Computed values

Ga2Se3 (Cmc21)
functional: hybrid DFT (HSE06)
calculated E_g^dir: 1.16 eV
calculated band gap in the presence of spin-orbit coupling: 1.12 eV
lab value: Ga2Se3 (phase not stated): band gap 1.98 eV; Ga2Se3 (α, sphalerite, F-43m): smallest direct gap 2.1 eV

Au₄MgY (F4̄3m), (210) surface
functional: DFT (r2SCAN)
γ_surf: 0.9 J/m^2

FeSi₂ (iron disilicide) (P4/mmm)
functional: DFT (r2SCAN)
remark: the magnetic order is undecided
largest local moment: 0.17 μ_B
unsigned degree of spin polarisation at E_F: 74 %

Sc4ON3 (Pm-3m)
functional: DFT (r2SCAN)
minimum plasma energy over polarizations: 4.54 eV
plasma frequency anisotropy ω_p,mid/ω_p,max along the principal axes: 1
solar absorptance of a flat surface: 51 %
daylight transmittance at a film thickness of 10 nm: 93 %
Q_LSP (−ε′/ε″) at 633 nm: 0.00
reflectance R at λ = 633 nm: 2 %

In₂C₃Te₃ (P3m1), temperature: 300
functional: Boltzmann equation in r²SCAN+rVV10
mean relative spectral width of the phonon modes at 300 K from Boltzmann transport theory at the r²SCAN level: 2.81 %
proportion of κ_L due to wave-like phonon tunnelling at 300 K (Boltzmann equation, r2SCAN): 1.48 %

Al₂SbP (I4̄2d)
functional: HSE06+D3
calculated E_g^dir: 1.74 eV
calculated band gap in the presence of spin-orbit coupling: 1.64 eV
crystal density: 3.64 g/cm³
decomposition energy ΔE_d (compound minus competing phases): 32 meV/atom

CoRh₂O₄ (cobalt rhodium oxide) (Imma)
functional: r²SCAN+U
calculated band gap: 0.7 eV

NbTaO₅ (Cc)
functional: hybrid DFT (HSE06)
calculated band gap: 4.3 eV

V₃AlRbO₈ (Cm)
functional: r²SCAN+U
B_0: 165 GPa

In₂NaRbTe₄ (P4/mcc)
functional: r²SCAN+rVV10
B_0: 22 GPa

Al₂NiDy₂Sr₄O₁₁ (Immm)
functional: fully quasi-harmonic phonons in HSE06 (with r²SCAN's k-mesh correction)
average linear thermal expansion coefficient at 300 K (HSE06, full QHA): 13.0 10⁻⁶/K

NiNb₄Zr₄ (C2/m)
functional: DFT (r2SCAN)
average volume per atom: 19 Å³ per atom

Cs2RbGaOS2 (P21/c), (011) surface
functional: DFT (r2SCAN)
valence band maximum below the vacuum level: 3.1 eV

BSb3N (P2)
functional: DFT (r2SCAN)
magnetic moment: 0.0 μB/atom

Lu5Mo2O12 (C2), temperature: 300
functional: Boltzmann equation in r²SCAN+U
mean phonon Γ/ω (r2SCAN+U, 300 K): 2.5 %
proportion of κ_lat due to intermode phonon tunnelling at 300 K (Boltzmann transport, r²SCAN+U): 11.38 %

Zr₄PbS₇ (R3̄m)
functional: r²SCAN+rVV10
modulus of rigidity: 18 GPa
Young's modulus (Y): 49 GPa